Within ωB97M-V//ωB97X-D3(BJ), the gas-phase reaction e + MoBr(CO)₃ → Mo(CO)₃ + Br⁺ + 2e (remark: not checked against measurements) is found to have a thermochemical onset at 0 K of 14.83 eV.

Within rev-vdW-DF2//r2SCAN+rVV10, the reaction HCl(g) → HCl(surface, split or whole) on HCl-treated ZnO(101̄0) (wurtzite, bare before treatment, 4.5 molecules adsorbed per nm²) (surface unit cell of 1.34 nm²) (remark: not checked against measurements) is found to have a mean energy of reaction for building up this coverage from zero of -2.04 eV and an avg. reaction energy, initial coverage 3.0 nm⁻², final coverage as stated of -1.97 eV.

Within RPBE ΔSCF on r2SCAN+rVV10 geometries, an N atom (bonded to 2 C and Hf, and to Mo of the surface; one of 3 alike) of intact adsorbed Hf(NMe2)4 on bare Mo(110) (coverage 0.89 per nm²) (remark: not checked against measurements) is found to have a N 1s CLS (reference: N bonded to 2 C and Hf in gaseous Hf(NMe2)4, adsorbate-free surface WF added) of 0.27 eV.

the reaction TiCpCl3(g) + 3/2 [AlI3]2(g) + 9/2 H2(g) → TiAl(s) + AlCp(g) + AlCl3(g) + 9 HI(g) was studied in ωB97M-V with measured sublimation enthalpies and rev-vdW-DF2's formation energy of the solid (remark: this method missed its lab check), where its enthalpy change of the reaction at 298 K equals 10.52 eV.

Within HSE06, N on C's site in C (Fd-3m) (remark: this method missed its lab check) is found to have a q_max (stable charge states) of 1 e and a lowest charge state that is stable of -1 e.

The reaction Hf(NMe2)4 → C8H23HfN4* + H* (by C-H scission; Hf(NMe2)4 = tetrakis(dimethylamido)hafnium) at a full inhibitor layer of 1-hexyne (bound by BuCCH → C6H9* + ½ H2; 6.3 per nm²), less one molecule per cell, on clean (0001) facet of Ru (supercell area 1.57 nm², p_gas = 10 Pa) was studied in transition-state theory on rev-vdW-DF2//r2SCAN+rVV10 (remark: not checked against measurements; from a constrained structure, not a true saddle; with estimated vibrations), where its E_a(from adsorbed state, 250 °C) in the Arrhenius rate law equals 4.14 eV, its log10 of the first-order rate constant for reaction of the adsorbed species, in s⁻¹, at 250 °C equals -31.3 and its log10 γ (γ = reaction probability per collision) at 250 °C equals -46.5.

Within HSE06 ΔSCF on r2SCAN geometries, an O atom (of a hydroxyl; neighbours Ga at 1.88 Å (which has 4 O), In at 2.17 Å (5 O); H at 0.977 Å; 0.98 Å from the defect) at interstitial H (charge +1; as a hydroxyl; nearest metals Ga at 2.3 Å, Zn at 2.5 Å, In at 2.6 Å, Ga at 2.8 Å and Zn at 3.4 Å) in amorphous InGaZnO4 of low density (5.24 g/cm³) (remark: a learned potential made the glass; includes a lasting rearrangement of the glass; without the cell's charged background, about 0.2 eV higher per unit of positive charge) is found to have an O 1s binding energy relative to the average for oxygen in the defect-free film of 2.03 eV.

Within ωB97M-V//r2SCAN+rVV10, EtI adsorbed on amorphous Si3N4 with 4.3 NH2 and 4.3 NH per nm² (associative (non-dissociative) adsorption at 0.86 nm⁻²) (remark: not checked against measurements; one small patch, and a learned potential made the glass; the surface is metastable, as it has a lower form) is found to have an adsorbate binding energy E_b (more negative = stronger binding) of -0.60 eV.

Within detailed balance with unit sticking on optB88-vdW//rev-vdW-DF2, Ru(chd)(CO)3 adsorbed on Al-terminated RuAl(100) (chd: 1,3-cyclohexadiene) (remark: the same calculation in rev-vdW-DF2 missed its lab check on binding energies; an adsorbed state has a lower form, perhaps behind a barrier) is found to have a desorption rate constant at 200 °C, log10(k/s⁻¹) of 4.8, a desorption rate constant at 300 °C, log10(k/s⁻¹) of 7.3 and a desorption rate constant at 400 °C, log10(k/s⁻¹) of 9.1.

Within optB88-vdW//r2SCAN+rVV10, (cyclopentadienyl)tris(dimethylamido)hafnium adsorbed on a full inhibitor layer of 1,3-dimethylimidazol-2-ylidene (bound by IMe → C5H7N2* + ½ H2; 3.4 per nm²), less one molecule per cell, on clean (111) facet of Cu (1.48 nm² surface unit cell) (remark: not checked against measurements) is found to have a ΔE_ads for the molecularly adsorbed state (negative = stable) of -1.12 eV.

Within transition-state theory with Eckart tunneling on PW6B95-D3(BJ)//ωB97X-D3(BJ), the gas-phase addition pathway from RuO₄ + H₂ to RuH(O)₃(OH) (remark: not checked against measurements; may be far slower at low pressure) is found to have a log₁₀ of the rate coefficient in cm³ molecule⁻¹ s⁻¹ at 100 °C in the high-pressure limit of -42.1, a log₁₀ of the rate coefficient in cm³ molecule⁻¹ s⁻¹ at 200 °C in the high-pressure limit of -36.7, a log₁₀ of the rate coefficient in cm³ molecule⁻¹ s⁻¹ at 300 °C in the high-pressure limit of -32.6 and a log₁₀ of the rate coefficient in cm³ molecule⁻¹ s⁻¹ at 400 °C in the high-pressure limit of -29.5.

B on C's site next to O on C's site in 4H-SiC (P63mc) (in its lowest form at each charge) was studied in DD-r2SCAN (remark: not checked against measurements), where its transition level ε(+1/0) measured from the VBM equals 2.52 eV, its dε(+1/0)/dP, referenced to the VBM equals 17 meV/GPa and its ∂(E_CBM − ε(+1/0))/∂P equals -14 meV/GPa.

Within PBE0-D3(BJ)/SMD//B3LYP-D4, the Si–N bond-breaking reaction between OH⁻ and a cluster mimicking silicon nitride (Si(OH)₃-NH₂) under aqueous conditions (4 extra explicit H2O, [etchant] = 1 M, associative alternative to the lowest pathway found) (remark: this method missed its lab check; ωB97M-V's Si-N barriers are far below those from measured etch rates) is found to have an activation free energy at 25 °C (largest rise from the reactants or any earlier minimum) of 58.0 kJ mol⁻¹.

Within RPBE//rev-vdW-DF2, ring opening of adsorbed cyclo[CH(O)CHCHCHCHCH] to CHCHCHCHCHCHO* on Rh(111) is found to have a forward barrier E_a,fwd, referenced to the adsorbed reactant of 0.94 eV.

gaseous AsFBr (name: bromofluoroarsenic) was studied in ωB97M-V//ωB97X-D3(BJ) (remark: a ground state's spin is unsure), where its energy change on structural relaxation of the anion after vertical electron attachment equals -0.20 eV.

the Ar + Pt system (two neutral atoms in free space) (lowest-energy electronic solution found, head-on encounter, energy as E_CM) was studied in scalar-relativistic Hartree-Fock (remark: not checked against measurements), where its distance of closest approach r_0 at E = 300 eV equals 0.849 Å, its distance of closest approach r_0 at E = 1000 eV equals 0.615 Å and its distance of closest approach r_0 at E = 3000 eV equals 0.4328 Å.